DFT results

r2SCAN+rVV10 predicts that Pm-3m RbHgF3(110) on P-3m1 MgAl2C2(10-11) has a work of separation W_sep of 2.31 J/m2, a closest atomic contact across the interface of 1.72 Å and an interfacial dipole energy of 1.19 eV.
r2SCAN+rVV10 gives tetragonal In(101) on rhombohedral InF3(01-12) a closest atomic contact across the interface of 2.30 Å and an interfacial dipole energy of -1.09 eV.
r2SCAN+rVV10 gives cubic Mg2Ge(110) on cubic Ge(110), coincidence cell 3 a work of separation W_sep of 1.57 J/m2, a closest atomic contact across the interface of 2.47 Å and an interfacial dipole energy of -0.719 eV.
r2SCAN+rVV10 gives delafossite copper gallium oxide (partner: Ag(001)) a work of adhesion to Ag(001) (r2SCAN+rVV10) of 0.99 J/m2.
r2SCAN+rVV10 with HSE06 band edges gives cubic AlAs(110) deposited on tetragonal CdSnP2(110) a valence band offset E_v(AlAs) − E_v(CdSnP2) of -0.274 eV and a conduction band offset E_c(AlAs) − E_c(CdSnP2) of 0.507 eV.
r2SCAN+rVV10 predicts that cubic NiSi2(110) on cubic Bi4Ge3O12(110) (remark: this method failed a lab check: work of separation) has a work of separation W_sep of 1.14 J/m2.
r2SCAN+rVV10 gives monoclinic MgWO4(010) on tetragonal SnO2(100) a work of separation W_sep of 0.599 J/m2, a closest atomic contact across the interface of 2.06 Å and an interfacial dipole energy of -0.819 eV.
r2SCAN+rVV10 predicts that cubic GaAs(110) on cubic Gd2Ti2O7(110) has a work of separation W_sep of 0.262 J/m2, a closest atomic contact across the interface of 1.85 Å and an interfacial dipole energy of 1.11 eV.